DFT results

SrMgZrPt2 [No. 119] | HSE12s (remark: without LO-TO splitting) | highest Γ-point phonon frequency 298 1/cm
Ga2AlN2As [No. 156] | HSE (remark: without LO-TO splitting) | highest Γ-point phonon frequency 647 1/cm
LaYMn2Co2P4 [C222] | GGA-PBEsol (remark: without LO-TO splitting) | highest Γ-point phonon frequency 432 1/cm
Sc2S [No. 164] | GGA-PBEsol (remark: without LO-TO splitting) | highest Γ-point phonon frequency 349 1/cm
Pt5Zn [No. 12] | GGA-PBEsol (remark: without LO-TO splitting) | highest Γ-point phonon frequency 203 1/cm
SbS2 [No. 12] | PET-MAD-S 1.6+D3(BJ) (machine-learned potential) (remark: without LO-TO splitting) | highest Γ-point phonon frequency 491 1/cm
Ga3AsBi2 [No. 36] | GGA-PBEsol (remark: without LO-TO splitting) | highest Γ-point phonon frequency 242 1/cm
Pb2GeSSe2 [No. 44], in the unit cell of Pb2SnSSe2 | SevenNet-l3i5 (machine-learned potential) (remark: without LO-TO splitting) | highest Γ-point phonon frequency 179 1/cm
ScBiO3 [No. 9], biaxially strained by +1.5% in the (100) plane | GGA-PBEsol (remark: without LO-TO splitting) | highest Γ-point phonon frequency 641 1/cm
ordered RhCd0.5Hg1.5 [No. 65], -1.5% uniaxial strain parallel to [010] | r²SCAN (remark: without LO-TO splitting) | highest Γ-point phonon frequency 160 1/cm
FeSi-type RuSi [No. 198], -1.5% uniaxial strain parallel to [001] | GGA-PBEsol (remark: without LO-TO splitting) | highest Γ-point phonon frequency 451 1/cm
TaGaP [No. 129] | HSE03 (remark: without LO-TO splitting) | highest Γ-point phonon frequency 344 1/cm
Hg4CdSe2Te3 [No. 44] | PET-OMat-S (machine-learned potential) (remark: without LO-TO splitting) | highest Γ-point phonon frequency 155 1/cm
Cd3HgSTe3 [No. 156] | Stillinger-Weber (force field) (remark: without LO-TO splitting) | highest Γ-point phonon frequency 334 1/cm
Au2Ga [No. 194] | HSE (remark: without LO-TO splitting) | highest Γ-point phonon frequency 164 1/cm
ordered TiSe0.5S0.5 [No. 74], in the unit cell of Zr2SeS | r²SCAN (remark: without LO-TO splitting) | highest Γ-point phonon frequency 309 1/cm